Calculated properties

Formula  Space group  Method  Real relative permittivity (n² − k²) at 633 nm  Imaginary permittivity ε″ at 633 nm
Sn2BiTe  No. 141  r²SCAN+rVV10  -29  31
CaPdCd  No. 62  r2SCAN  -11  14
La4AgGa  No. 124  r2SCAN  -13  21
Mg2Pd6Cu  No. 136  r2SCAN  -6.2  17
Ca3Pt2Au  No. 65  r2SCAN  -16  16
ThIrGa  P-62m  r2SCAN  2.1  20
Y4Pt3Zn  Pmm2  r2SCAN  -4.4  9.3
SrAu5  No. 216  r2SCAN  -7.2  18